Computed values

SiH2Cl on Mo(111) by RPBE//rev-vdW-DF2 (remark: the same calculation in rev-vdW-DF2 missed its lab check) -> formation energy E_f with respect to gaseous SiH4, HCl and H2 -2.86 eV
low-density amorphous InGaZnO4 (mass density 5.53 g/cm³) containing an F_i defect, fluoride site in the -1 state, F–cation distances 2.13 Å (Zn), 2.16 Å (In), 2.38 Å (In), E_F at the CB edge, vs. ½F2 by DD-PBE0 (remark: a learned potential made the glass; not checked against measurements; one site in one model) -> ΔE_f (charge -1) -3.72 eV
cyclo-C(CH3)CH2CH2CH2CH2 adsorption structure on Rh(211) by RPBE//rev-vdW-DF2 (remark: the same calculation in rev-vdW-DF2 missed its lab check) -> formation energy relative to CH4(g) and H2(g) 5.63 eV
atomic Al adsorbed on Al-terminated Al3Ta(110) by optB88-vdW//rev-vdW-DF2 (remark: the same calculation in rev-vdW-DF2 missed its lab check) -> formation energy relative to Al(s) 0.22 eV
Ru(cyclo-C(CH2CH2)CHCHCHCHCH)(CH2CHCHCH2) adsorbed on the Ru(10-15) surface by r2SCAN+rVV10//rev-vdW-DF2 (remark: the same calculation in rev-vdW-DF2 missed its lab check; a bond is so stretched that an adsorbate may be little more than its pieces; some starts fell apart, so it may be short-lived) -> reaction energy of formation from solid ruthenium, gaseous CH4 and gaseous H2 8.70 eV
interstitial H near the a-SiO2/a-InGaZnO4 interface in structure model 2, amorphous InGaZnO4 layer, 0.8 Å away from interface 2, bonded to 1 oxygen when the charge is +1, and to 1 gallium and 1 indium when it is -1, Fermi level at the top of the valence band of amorphous InGaZnO4, with respect to H2 molecules by HSE06 hybrid DFT (remark: one site in one model; not checked against measurements) -> ΔE_f, charge state +1 -3.40 eV
Cl_O in amorphous In-Ga oxide (In:Ga = 1:2), O site with original O–Ga bond lengths of 1.88, 1.94, 2.03 and 2.07 Å, E_F at the CBM, referenced to ½Cl2 and ½O2 by HSE06 hybrid DFT (remark: a learned potential made the glass; not checked against measurements; one site in one model; includes a lasting rearrangement of the glass) -> ΔE_f (charge +1) 3.34 eV, ΔE_f (charge -1) 4.41 eV
SiH on Ir(211) by optB88-vdW//rev-vdW-DF2 (remark: the same calculation in rev-vdW-DF2 missed its lab check) -> formation energy relative to SiH4(g) and H2(g) -2.65 eV
single nitrogen vacancy near the interface of fully strained Al0.5Ga0.5N on (0001)-oriented GaN, 6.2 Å into the GaN from interface 2, the N face, (000-1), of GaN against Al0.5Ga0.5N, at a site bonded to 4 Ga, Fermi level at the VBM of GaN, against N2 molecules by r2SCAN meta-GGA (remark: one site in one model; not checked against measurements) -> ΔE_f, charge state +3 2.04 eV, ΔE_f, charge state +2 1.95 eV, ΔE_f, charge state +1 1.83 eV, ΔE_f, charge state 0 4.27 eV, ΔE_f, charge state -1 6.87 eV
Ti(CH3CH(CH3)O)(NH2) adsorbate on the (N,Ti)-terminated TiN(100) slab by optB88-vdW//rev-vdW-DF2 (remark: the same calculation in rev-vdW-DF2 missed its lab check) -> energy of formation from Ti(s), CH4(g), H2O(g), NH3(g) and H2(g) -0.88 eV
atomic H adsorbed on Al-terminated RuAl(100) precovered with 1.9 tmm per nm², 1.07 nm² cell, tmm: trimethylenemethane by r2SCAN+rVV10//rev-vdW-DF2 (remark: the same calculation in rev-vdW-DF2 missed its lab check on clean surfaces) -> E_f [reference species: H2(g)] -0.11 eV, adsorption energy penalty vs. the clean surface (positive = weaker binding) -0.01 eV
Ti(CH3)Cl on Al-terminated γ-TiAl(110) by optB88-vdW//rev-vdW-DF2 (remark: the same calculation in rev-vdW-DF2 missed its lab check) -> formation energy w.r.t. Ti(s) + CH4(g) + HCl(g) + H2(g) -1.89 eV